Co5Fe2Ti in I4/mmm / r2SCAN+SOC / magnetic anisotropy energy density -0.68 MJ/m³ / magnetic anisotropy energy (MAE) -0.057 meV per magnetic atom / spin magnetization μ₀M 1.68 T
In2AuCu in Amm2 / r2SCAN / intraband plasma frequency 7.88 eV / root mean square (RMS) electron velocity on the Fermi surface 12.2 ×10⁵ m/s / ρλ 9.94 ×10⁻¹⁶ Ω m² / minimum unscreened plasma frequency 7.65 eV / ħω_p (max) 8.23 eV / figure of merit ρλ along the optimal transport axis 9.08 ×10⁻¹⁶ Ω m²
PdCa2Si in Amm2 / r2SCAN / ε″ (interband, 0.5 eV) 9.6 / ε″ (interband, 0.75 eV) 7.2 / ε″ (interband, 1 eV) 7.5 / ε″ (interband, 1.25 eV) 12 / ε″ (interband, 1.5 eV) 17 / ε″ (interband, 2 eV) 14
LaPb2NaBr8 in P2/m / HSE06 / computed VBM–CBM gap 4.02 eV